| Crystal | Symmetry | System | Method | Remark | Result |
|---|---|---|---|---|---|
| RuH | Fm-3m | (001) surface, 11.9 Å film | vdW-DF3-opt2 | - | density of states N(E) averaged over approximately E$_F$ ± 0.2 eV 0.645 states/eV per atom |
| PrCuSb$_2$ | P4/nmm, #129 | - | HSE06 hybrid DFT | - | density of states N(E) averaged over approximately E$_F$ ± 0.2 eV 0.282 states/eV per atom; spin polarization ratio near the Fermi energy 4.03 %; largest on-site spin moment 2.004 μ_B |
| La$_3$Co$_2$Ge$_4$ | C2/m, #12 | (010) surface, 6.2 Å thick layer | BEEF-vdW | - | density of states N(E) averaged over approximately E$_F$ ± 0.2 eV 0.859 states/eV per atom |
| Fe4Zn3 | I4/mmm | - | WC | - | density of states N(E) averaged over approximately E$_F$ ± 0.2 eV 0.825 states/eV per atom; spin polarization ratio near the Fermi energy -11.50 %; largest on-site spin moment 2.188 μ_B |
| L21 ZrCo$_2$Al | - | (110) surface, 6.4 Å thick layer | DFT-LDA | doubtful | density of states N(E) averaged over approximately E$_F$ ± 0.2 eV 0.719 states/eV per atom |
| Ti2Pt3 | Cmcm | (001) surface, 4.6 Å film | HSE06 hybrid DFT | - | density of states N(E) averaged over approximately E$_F$ ± 0.2 eV 0.461 states/eV per atom |
| Pt$_2$NiZn | I4/mmm, #139 | (100) surface, 7.8 Å thick layer | TM | - | density of states N(E) averaged over approximately E$_F$ ± 0.2 eV 0.870 states/eV per atom; spin polarization ratio near the Fermi energy -42.03 %; largest on-site spin moment 0.876 μ_B |
| Zr$_3$FeCu | C2/m, #12 | (100) surface, 7.8 Å thick layer | r2SCAN+rVV10 | - | density of states N(E) averaged over approximately E$_F$ ± 0.2 eV 1.002 states/eV per atom |
| PdAu$_2$ | R$\bar{3}$m, #166 | (10$\bar{1}$1) surface, 13.5 Å thick layer | r2SCAN meta-GGA | doubtful | density of states N(E) averaged over approximately E$_F$ ± 0.2 eV 0.449 states/eV per atom |
| Sc6CN2 | - | (100) film, about 14 Å thick (on the ordered crystal's own axes), with Ga for the outermost Sc | DFT (PBEsol) | - | density of states N(E) averaged over approximately E$_F$ ± 0.2 eV 0.434 states/eV per atom |
| WHg$_2$TlF$_6$ | Immm, #71 | (010) surface, 7.8 Å thick layer | r2SCAN+SOC | - | density of states N(E) averaged over approximately E$_F$ ± 0.2 eV 1.054 states/eV per atom |
| HfTi$_2$C$_2$N | P3m1, #156 | (11$\bar{2}$0) surface, 9.3 Å thick layer | HSE03+SOC | - | density of states N(E) averaged over approximately E$_F$ ± 0.2 eV 0.279 states/eV per atom |